Calculated properties

crystal, space group, system, method, calculated band-gap energy [eV]
orthorhombic intermetallic ZrIrSn, No. 62, -, MS-PBEl, 0.00
intermetallic WMoCr, -, "thin (100)-oriented layer, film thickness ~9 Å, plane indexed on the ordered lattice, V replacing the outermost Cr atoms", HSE, 0.00
monoclinic LaCN2F(110), No. 11, 12.6 Å thick film, HSE, 4.16
tetragonal barium gold silver germanide (BaAuAgGe2), No. 119, "(100) surface, 9.1 Å thick film", HSE, 0.00
MgZr3, Pmmn, "(100) surface, 10.3 Å film", GGA-PBEsol, 0.00
francium platinum iodide (Fr2PtI6), -, "thin (111)-oriented layer, film thickness ~13 Å, plane indexed on the ordered lattice, Cs replacing the outermost Fr atoms", HSE12, 1.83
orthorhombic lanthanum gold zinc silicide (LaAuZn2Si), No. 44, "(010) surface, 12.7 Å thick film", GGA-PBEsol, 0.00
Mo2Sb3, C2/m, "(100) surface, 11.8 Å film", HSE, 0.00
Ti3Rh3Pt3Cu2Pd, P-1, -, GGA-PBEsol, 0.00
Mg3YCu3, -, "(0001) film, about 9 Å thick (on the ordered crystal's own axes), with Cd for the outermost Mg", HSE, 0.00
SnGe3Si3C, Pm, -, r²SCAN, 0.00
tetragonal intermetallic WNi8, No. 139, -, WC, 0.00
tetragonal intermetallic LaZr8(001), No. 139, 4.5 Å thick film, r²SCAN+SOC, 0.00
monoclinic NaSO2, No. 13, -, HSE, 3.53
hexagonal Y2CS, No. 194, -, HSE, 0.67
tetragonal intermetallic Mg5Ta4, No. 139, -, optB88-vdW, 0.00